At the r²SCAN level, orthorhombic TiZrSi<sub>4</sub> [Amm2] (at 12 GPa) shows a density of electronic states g(E) within roughly 0.2 eV on either side of the Fermi level of 0.195 states/eV per atom.
According to PBE+D3(BJ), monoclinic Sn<sub>3</sub>AgAu [C2] (+2.4% shear strain between [001] and [010]) has a density of electronic states g(E) within roughly 0.2 eV on either side of the Fermi level of 0.372 states/eV per atom.
According to r²SCAN, cubic Cd<sub>3</sub>Ta [Pm-3m] (+1% biaxial strain in the (001) plane) has a density of electronic states g(E) within roughly 0.2 eV on either side of the Fermi level of 0.357 states/eV per atom, an average v<sub>F</sub> of 5.461 10⁵ m/s, a strain energy per atom of 1.498 meV atom⁻¹ and a mean in-plane normal stress in the tension-positive convention of 1.396 GPa.
According to PBE+D3(BJ), hexagonal NbInS<sub>4</sub> [P-6m2] has a density of electronic states g(E) within roughly 0.2 eV on either side of the Fermi level of 0.973 states/eV per atom.